Calculated properties

Calculations on AgVTeO6 (space group Cc) with r2SCAN+U yield a shear modulus G of 63 GPa and an E of 160 GPa. Calculations on the (210) surface of ZnBe3Se4 (space group P-43m) with r2SCAN+rVV10 yield a specific surface energy of 0.84 J/m2. Calculations on Li$_{2}$SiO$_{3}$ (space group Cmc2$_{1}$) with DFT (r2SCAN) yield a bulk modulus K of 82 GPa. With DFT (r2SCAN), we obtain for Pb$_{2}$GaSbO$_{6}$ (space group R3) a total magnetic moment per atom of 0.00 μB per atom. With DFT (r2SCAN), we obtain for Ir2Al3 (space group P-4c2) a v$_{F}$ (rms) of 5.60 10⁵ m/s. Calculations on TlBaAsO$_{4}$ (space group Pnma) with DFT (r2SCAN) yield a mass density of 6.57 g cm⁻³, a ΔE vs. competing phases of 9 meV per atom and a cohesive energy per atom of 4.63 eV/atom. With hybrid DFT (HSE06), we obtain for Li$_{3}$GeSb$_{3}$Te$_{7}$ (space group R3) a theoretical energy band gap of 1.10 eV. With r2SCAN+U, we obtain for Er$_{2}$Mo$_{2}$O$_{7}$ (space group P1) (remark: 4f moments left out) a total magnetic moment per atom of 0.00 μB per atom. With DFT (PBEsol), we obtain for TiVC$_{2}$ (space group I4$_{1}$/amd) a mass density of 5.50 g cm⁻³, a ΔE vs. competing phases of 33 meV per atom and a DOS at E$_{F}$ of 0.31 per eV per atom. With DFT (r2SCAN), we obtain for YIn2N3 (space group Cmc21) a formation enthalpy of -0.64 eV/atom. Calculations on BeAl2SiO6 (space group Pnma) with hybrid DFT (HSE06) yield a theoretical energy band gap of 7.92 eV. Calculations on Pt$_{2}$Al$_{3}$Ge (space group Pnma) with DFT (r2SCAN) yield a total magnetic moment per atom of 0.00 μB per atom. Calculations on LiYMg$_{8}$ (space group P3m1) with DFT (r2SCAN) yield a mass density of 2.03 g cm⁻³, a ΔE vs. competing phases of 92 meV per atom, a cohesive energy per atom of 1.90 eV/atom and a DOS at E$_{F}$ of 0.42 per eV per atom. Calculations on YPaO$_{4}$ (space group P4/mmm) (temperature: 300) with hybrid DFT (HSE06) yield a c-axis lattice thermal conductivity at 300 K from the Boltzmann transport equation with HSE06 of 9.31 W m⁻¹ K⁻¹. Calculations on the (310) face of Hf$_{3}$Ge (space group P4$_{2}$/n) with DFT (r2SCAN) yield an electron work function of 3.57 eV. With HSE06+D3, we obtain for Mg2Al2S5 (space group P-3m1) (temperature: 300) a c-axis lattice thermal conductivity at 300 K from the Boltzmann transport equation with HSE06 of 2.18 W m⁻¹ K⁻¹. With a learned potential, harmonic, on a structure that the potential relaxed and DFT didn't, we obtain for Na$_{3}$Mg$_{6}$ScP$_{6}$O$_{24}$ (space group R$\bar{3}$c) (element: Mg) a lowest Γ-point optical phonon frequency from a machine-learned potential (negative if imaginary) of 31 cm^-1, a highest Γ-point phonon frequency without LO-TO splitting (machine-learning potential) of 1171 cm^-1, a MLIP-predicted frequency of the softest cell-doubling mode (negative for an unstable mode) of 49 cm^-1, a wavenumber of the largest imaginary mode from a machine-learned force field (written as negative, 0 if absent) of 0 cm^-1, a phonon ω$_{max}$ (MLIP) of 1192 cm^-1 and an average phonon frequency from a machine-learning interatomic potential of 485 cm^-1. Calculations on CaTiAu$_{2}$Sn$_{2}$ (space group I$\bar{4}$2d) with DFT (r2SCAN) yield a volume of 22.9 A^3/atom. Calculations on TiCdAl$_{38}$Sb$_{40}$ (space group P$\bar{4}$) with r2SCAN+rVV10 yield a mass density of 4.28 g cm⁻³, a ΔE vs. competing phases of 27 meV per atom and a cohesive energy per atom of 3.47 eV/atom. With r2SCAN+rVV10, we obtain for Ba3La2Ge2Se4 (space group R3m) a bulk modulus K of 52 GPa. Calculations on LiGe (space group I4$_{1}$/amd) with DFT (r2SCAN) yield an intermediate-to-maximum principal plasma frequency ratio of 1, a solar absorption efficiency of a flat surface of 38 %, a visible light transmittance of a film 10 nm thick of 17 %, a plasmonic figure of merit −ε′/ε″ at 633 nm of 0.00, a reflectance (633 nm) of 56 % and a polarization contrast in reflectance at 633 nm of 11 points. When V2C (Fe2N type, P63/mmc) is measured, the density is 5750 kg/m³. With DFT (r2SCAN), we obtain for V2C (space group P42/mnm) a mass density of 5.72 g cm⁻³, a ΔE vs. competing phases of 63 meV per atom, a cohesive energy per atom of 6.16 eV/atom and a DOS at E$_{F}$ of 0.64 per eV per atom. With r2SCAN+rVV10, we obtain for Ba$_{5}$O$_{4}$ (space group Immm) a shear modulus G of 29 GPa and an E of 73 GPa. Calculations on CeTiN$_{2}$ (space group Pmmn) with DFT (r2SCAN) yield a total magnetic moment per atom of 0.00 μB per atom.